First-principles data

Task: estimate the PBEsol result for Ti6N [P-31m, no. 162].
Answer: average volume per atom 15 Å³/atom

Q: What does HSE06 give for a neutral H interstitial in Fr2MgH4 [I4/mmm] (35-atom cell, from the pure elements)?
A: The defect formation enthalpy ΔHf is 2.5 eV.

Task: estimate the HSE06 result for YSc3Al4N8 [Cm, no. 8].
Answer: computed width of the largest electronic gap close to EF 2.000 eV and computed energy gap between occupied and unoccupied states 2.000 eV

Task: estimate the PBEsol result for a (010)-oriented surface of Cs2NiPo2 [Immm, no. 71] (t_film = 4.2 Å).
Answer: computed energy band gap 0.0 eV

Q: What does rev-vdW-DF2 give for a (100)-oriented surface of Ti3Ta [Imm2, no. 44] (t_film = 8.4 Å) (remark: doubtful: it includes the strain energy of another functional's geometry)?
A: The surface energy γ is 2.2 J m⁻².

Q: What does PBEsol give for Au substituting for Ag (4-fold site) in CaAg5F8 [I-4] (1 in 10)?
A: The energy of substitution is 0.9 eV.

Task: estimate the PBEsol result for a (11-20) film of CoCu2Al (about 8 Å thick, with Ti for the outermost Al).
Answer: E_vac − EF 3.8 eV

Task: estimate the LDA (VWN) result for Ru substituting for Co (next to 4 Co and 8 Pt) in Co2Pt2PdNi [P4mm] (12.5% Ru).
Answer: electronic density of states near the Fermi level (within about 0.4 eV) 1.311 states/eV per atom, spin polarization near the Fermi level -42.12 %, total spin magnetic moment of the cell 19.1 Bohr magnetons and highest spin moment of any atom 1.937 Bohr magnetons

Task: estimate the HSEsol result for the (010) surface of MgHg2Te3 [Imm2] (13.8 Å film).
Answer: computed energy band gap 1.5 eV

Q: What does r2SCAN give for Sr substituting for Y in AlB2-type YB2 [P6/mmm] (1 in 8)?
A: The a is 3.312 Å, the c-axis lattice parameter is 3.916 Å, the average distance from the dopant site to its 12 nearest neighbors is 2.793 Å and the lattice volume change on a per-atom basis is 2.118 %.

Q: What does PBEsol give for a (010)-oriented surface of CrCo2 [Cmcm, no. 63] (t_film = 19.1 Å)?
A: The surface energy γ is 3.5 J m⁻².

Q: What does EV93 give for Cd3S2Te [Imm2, no. 44]?
A: The computed direct gap Eg,dir is 1.166 eV.

Task: estimate the MACE-MPA-0 (machine-learned potential) result for a (101)-oriented surface of Nb4Ru5Zn [P4/mmm, no. 123] (t_film = 12.3 Å).
Answer: surface energy γ 2.2 J m⁻²

Q: What does r2SCAN give for a (100)-oriented surface of InGa4P5 [I-4m2, no. 119] (t_film = 7.8 Å)?
A: The E_vac − E_VBM is 5.5 eV.

Task: estimate the r2SCAN result for Sc4AlInN6 [Cmmm, no. 65] (remark: doubtful: two programs disagree under PBEsol).
Answer: harmonic mean of the directional hole effective masses 0.506 m_0

Q: What does PBEsol give for the point defect Ba_Ca (12-fold site) in SrCa8Mg4 [I4/mmm, no. 139] (12.5% Ba doping)?
A: The electronic density of states near the Fermi level (within about 0.4 eV) is 1.058 states/eV per atom.

Q: What does HSE06 give for FrAuSe [Cmcm, no. 63]?
A: The computed width of the largest electronic gap close to EF is 2.404 eV and the computed energy gap between occupied and unoccupied states is 2.404 eV.

Task: estimate the WC result for the (100) surface of Fe13Si2 [C2/m] (11.3 Å film).
Answer: E_vac − EF 4.2 eV

Task: estimate the HSE12s result for a neutral Sn interstitial in Pb2SnS2Se [P1] (36-atom cell).
Answer: computed width of the largest electronic gap close to EF 0.564 eV and computed energy gap between occupied and unoccupied states 0.564 eV

Task: estimate the SOGGA result for the point defect Ta_Sc in Sc2TiRh5B2 [P4/mbm, no. 127] (substitution level 1/8) (remark: doubtful: it includes the strain energy of another functional's geometry).
Answer: energy of substitution 1.6 eV

Task: estimate the LDA result for a (110)-oriented surface of MgZrZn2 [Fm-3m, no. 225] (t_film = 20.7 Å).
Answer: E_vac − EF 4.5 eV

Task: estimate the SevenNet-0 (machine-learned potential) result for a neutral In-on-Sb antisite (site 2 of 4) in In5AsSb4 [Cm] (30-atom cell, from the pure elements).
Answer: defect formation enthalpy ΔHf 0.8 eV

Task: estimate the PBEsol result for Mn4Al3Zn [I4/mmm, no. 139].
Answer: E_form -0.1 eV per atom

Q: What does PBEsol give for a neutral Zn vacancy in VCo5Zn2 [I4/mmm] (32-atom cell)?
A: The average outward movement of the atoms coordinating the defect site is -0.042 Å and the maximum host-atom displacement is 0.107 Å.